First-principles data

DFT-PBEsol predicts that WMoSiGe3 in Cm has a DOS near EF (about ±0.2 eV) of 0.202 states/eV per atom, a GH of 157.8 GPa, a modulus of elasticity (Hill average) of 372.8 GPa, a Drude plasma energy ħω_p averaged over directions of 2.651 eV, a direction-averaged ρλ of 38.58 10⁻¹⁶ Ω m² and a νH of 0.181. DFT-PBEsol gives HfN3RuTi in I4mm, no. 107 (using the HfTiNbN3 cell parameters) a DOS near EF (about ±0.2 eV) of 0.406 states/eV per atom, a Drude plasma energy ħω_p averaged over directions of 5.005 eV, a basal-plane Drude plasma energy ħω_p of 5.924 eV, an intraband plasma energy for polarisation parallel to the c axis of 2.224 eV, a direction-averaged ρλ of 11.82 10⁻¹⁶ Ω m² and a ρλ perpendicular to the c-axis of 8.479 10⁻¹⁶ Ω m². rSCAN predicts that Ti5W3 in Cmmm, no. 65 has a DOS near EF (about ±0.2 eV) of 1.149 states/eV per atom. BEEF-vdW gives HfZr2Pt3Zn3 in Amm2 a DOS near EF (about ±0.2 eV) of 0.644 states/eV per atom. r2SCAN+D3(BJ) gives Re3S2SeTe3 in Cm (at 6 GPa) a DOS near EF (about ±0.2 eV) of 0.419 states/eV per atom. DFT (LDA) gives CuIn2Pt3 in P-3m1, no. 164 a DOS near EF (about ±0.2 eV) of 0.412 states/eV per atom. HISS predicts that In3Al2N3As2 in R3m (at 1.5 GPa) has a DOS near EF (about ±0.2 eV) of 0.058 states/eV per atom. DFT-HSE06 predicts that Ga2HgLaPd in I-4m2, no. 119 has a DOS near EF (about ±0.2 eV) of 0.479 states/eV per atom. DFT-r2SCAN gives NSc2Sn2Y2 in I4/mmm, no. 139 a DOS near EF (about ±0.2 eV) of 0.894 states/eV per atom. WC gives NbPt2 in I4/mmm a DOS near EF (about ±0.2 eV) of 0.486 states/eV per atom and a Fermi-surface average of vF of 4.608 10⁵ m/s. LDA (VWN) gives Ni2CuSi in I4/mmm a DOS near EF (about ±0.2 eV) of 0.530 states/eV per atom and a Fermi-surface average of vF of 5.100 10⁵ m/s. DFT-PBEsol gives Ga2Ir in Immm, no. 71 (using the IrAl2 cell parameters) a DOS near EF (about ±0.2 eV) of 0.215 states/eV per atom, a Fermi-surface average of vF of 7.275 10⁵ m/s, a Drude plasma energy ħω_p averaged over directions of 4.956 eV and a direction-averaged ρλ of 16.58 10⁻¹⁶ Ω m². DFT (LDA) predicts that Ge3S2Se4 in P-3m1, no. 164 has a DOS near EF (about ±0.2 eV) of 0.230 states/eV per atom. v2-sregTM predicts that WAs2 (tungsten diarsenide) in C2/m, no. 12 (biaxially strained by +2.4% in the (010) plane) has a DOS near EF (about ±0.2 eV) of 0.420 states/eV per atom. DFT (LDA) gives C3MoNbTa2 in R3m, no. 160 a DOS near EF (about ±0.2 eV) of 0.443 states/eV per atom. DFT-r2SCAN predicts that Nb6TaAl in Cmmm has a DOS near EF (about ±0.2 eV) of 1.042 states/eV per atom. MVS predicts that CuHfPdPt in I-4m2, no. 119 has a DOS near EF (about ±0.2 eV) of 0.349 states/eV per atom and a Fermi-surface average of vF of 5.773 10⁵ m/s. DFT-r2SCAN gives BN3Ti4 in Pm-3m, no. 221 (using the Hf4BN3 cell parameters) a DOS near EF (about ±0.2 eV) of 0.437 states/eV per atom. WC gives Hf2PtW3 in R-3m, no. 166 a DOS near EF (about ±0.2 eV) of 0.856 states/eV per atom. HSEsol predicts that Ti2W7 in P-3m1, no. 164 has a DOS near EF (about ±0.2 eV) of 0.583 states/eV per atom. DFT-r2SCAN gives AlHfTi6 in P-6m2, no. 187 (biaxially strained by -0.5% in the (0001) plane) a DOS near EF (about ±0.2 eV) of 0.810 states/eV per atom, an energy relative to the unstrained structure of 0.578 meV/atom and a direction-averaged in-plane stress σip (positive for tension) of -1.149 GPa. DFT-HSE06 gives GeN2Sn in I-42d, no. 122 (using the ZnGeN2 cell parameters) a DOS near EF (about ±0.2 eV) of 0.216 states/eV per atom. DFT-r2SCAN predicts that Au4InSrZn in I-4m2, no. 119 has a DOS near EF (about ±0.2 eV) of 0.358 states/eV per atom. WC gives C3NbTaTi2 in R3m, no. 160 a DOS near EF (about ±0.2 eV) of 0.487 states/eV per atom.